DFT results

rev-vdW-DF2//r2SCAN+rVV10 run on a-Al2O3 surface, F surface density 7.2 nm⁻², reaction Al* + 3 F* + 2 SiH4(g) → Al vacancy + AlH2F(g) + 2 SiH3F(g) at a top Al atom (originally bonded to 2 O and 2 F), in-plane supercell area: 1.11 nm2 (remark: r2SCAN+rVV10 missed its lab check on which materials etch; one patch of a glass that a learned potential made; the surface is metastable, as it has a lower form) finished: energy change of the overall reaction per etched atom = 3.84 eV
RPBE//rev-vdW-DF2 run on the reaction CCHCHCHCCHC* → CCHCHCHC* + CHC* on Ir(111) finished: E_a from the adsorbed reactant = 1.52 eV
r2SCAN+rVV10 run on clean ruthenium (0001) surface, tricarbonyl(trimethylenemethane)ruthenium adsorbed on a full inhibitor layer of 1-hexyne (bound by BuCCH → C6H9* + ½ H2; 6.3 per nm²), less one molecule per cell,, 1.57 nm² periodic slab model (remark: not checked against measurements) finished: non-dissociative adsorption energy (negative if bound) = -0.44 eV
r2SCAN with HSE06 band edges run on zinc-blende GeSi (F-43m), O on Ge's site (remark: a less sure level; such peaks were too low in GaN) finished: PL peak position for radiative hole capture by the -1 charge state = 0.52 eV
r2SCAN on r2SCAN+rVV10 geometries run on amorphous SiO2 surface at a coverage of 4.1 OH per nm², surface O atom (bonded to H and Si, and to Al of the adsorbate; donating an H bond to O; 0.5 Å below the adsorbate-free surface's top heavy atom) beside the adsorbed product of the step O-H* + AlCl3 → O-AlCl2* + HCl, surface coverage 0.69 nm⁻² (remark: one small patch, and a learned potential made the glass; the surface is metastable, as it has a lower form; the product may have lower forms) finished: O Bader charge (ground state) = -1.58 e, atoms-in-molecules (AIM) charge on O with the core vacancy present and its charge counted = -0.92 e
detailed balance with unit sticking on r2SCAN+rVV10//rev-vdW-DF2 run on adsorbed BCl3 on Mo(321) (remark: the same calculation in rev-vdW-DF2 missed its lab check on binding energies; some starts fell apart, so it may be short-lived) finished: log10(k_des/s⁻¹) at 200 °C = -11.4, log10(k_des/s⁻¹) at 300 °C = -6.6, log10(k_des/s⁻¹) at 400 °C = -3.3
HSE06 run on WO3 (P21/c), Mo on W's site (remark: the carriers may be the host's own; a charge may not be stable; a further charge may be stable) finished: most positive stable charge state = 2 e
r2SCAN+rVV10 run on SiMe3(NHSiMe3) adsorbed on β-Si3N4(0001) with 6.0 NH2 and 6.0 NH per nm², non-dissociative adsorption, θ = 0.67 nm⁻² finished: Bader charge on the adsorbate (net, positive for electron loss) = -0.02 e, adsorbate-induced shift of the vacuum level = 0.20 eV
r2SCAN-D4//ωB97X-D3(BJ) run on gaseous MoCp2Br2, name: dibromobis(cyclopentadienyl)molybdenum (remark: not checked against measurements) finished: IP_vert = 6.59 eV, adiabatic ionisation energy = 6.43 eV, vertical electron affinity = 0.44 eV, adiabatic electron affinity (anion is a weakly bound complex of fragments) = 1.78 eV, anion VDE (anion is a weakly bound complex of fragments) = 3.09 eV
LAK on r2SCAN geometries run on amorphous InGaZnO4 (cooled at 270 K/ps), O atom (bonded to 1 In, 1 Ga and 2 Zn; 3.36 Å from the defect) at an O vacancy (charge +2; the missing O was bonded to 2 In and 1 Zn; nearest metals Zn at 2.0 Å, In at 2.5 Å, In at 2.6 Å, Zn at 2.8 Å and Zn at 3.0 Å) (remark: such values missed their lab check; a learned potential made the glass; includes a lasting rearrangement of the glass) finished: ¹⁷O quadrupolar coupling constant C_Q = 4.76 MHz
transition-state theory on rev-vdW-DF2//r2SCAN+rVV10 run on native oxide of molybdenum, modeled as amorphous MoO3 with 4.1 OH per nm², tetrakis(dimethylamido)hafnium adsorbed on a full inhibitor layer of acetic acid (bound by AcOH + OH* → C2H3O2* + H2O; 4.1 per nm²), 1.46 nm² periodic slab model (remark: not checked against measurements; a structure isn't fully relaxed; includes a rearrangement of the surface; one patch of a glass that a learned potential made; the reference layer relaxed to a lower form; with estimated vibrations) finished: Arrhenius activation energy of molecular desorption at 250 °C = 0.95 eV, log10 of the first-order rate constant for molecular desorption in s⁻¹ at 150 °C = 8.6, log10 of the first-order rate constant for molecular desorption in s⁻¹ at 250 °C = 10.8, log10 of the first-order rate constant for molecular desorption in s⁻¹ at 350 °C = 12.2
r²SCAN run on In-Zn-O in the amorphous phase (In:Zn at. ratio 1:3), O atom (bonded to 1 In and 3 Zn at 1.96 to 2.43 Å), quenched structure 3, no defects (remark: such values missed their lab check; a learned potential made the glass; the sign means little, as η is near 1) finished: ¹⁷O quadrupolar coupling constant C_Q = -3.49 MHz, electric-field-gradient (EFG) asymmetry η = 0.94
r2SCAN+rVV10 run on Si(100)-(2×1), with one Cl on each dimer atom, etch step (*Si)2(*SiCl)Si• + NF3(g) → (*Si)2(*SiCl)SiF + NF2(g) (the dangling bond taking F from NF3), 1.18 nm² cell finished: Si-F distance at the transition state (a bond that the reaction forms) = 2.50 Å, fluorine–nitrogen separation in the transition state for the bond that breaks = 1.54 Å, lower bound on the imaginary frequency of the transition state = 405 cm^-1
a mean-field microkinetic model on RPBE//rev-vdW-DF2 (worse than guessing on published processes) run on thermal ALD of Rh on Rh(111) from RhF6, then B2H6, doses: 10 Pa for 2 s then 100 Pa for 10 s, with 5 s purges (remark: this model missed its lab check; saturation is unsure, as dense layers rebuild the surface; self-limited growth) finished: net growth per cycle (GPC) of Rh at 200 °C = 3.0 atoms/nm², net growth per cycle (GPC) of Rh at 300 °C = 13 atoms/nm², net growth per cycle (GPC) of Rh at 400 °C = 11 atoms/nm²
HSE06 on r2SCAN geometries run on amorphous indium gallium zinc oxide with an atomic ratio of In:Ga:Zn = 1:4:1, O atom (bonded to 2 In and 1 Ga; 3.39 Å from the defect) at interstitial H (charge -1; as H on metal; nearest metals Ga at 1.6 Å, Ga at 2.5 Å, In at 2.7 Å, Ga at 2.9 Å and Ga at 3.4 Å) (remark: such values missed their lab check; a learned potential made the glass; usually not the lowest form at this charge) finished: ¹⁷O quadrupolar coupling constant C_Q = 5.64 MHz
B2GP-PLYP-D3(BJ)//ωB97X-D3(BJ) run on gas-phase ion-pair formation e⁻ + GeMe3Cl → GeMe2Cl⁺ + CH3⁻ + e⁻ (remark: not checked against measurements) finished: 0 K thermochemical threshold energy = 10.31 eV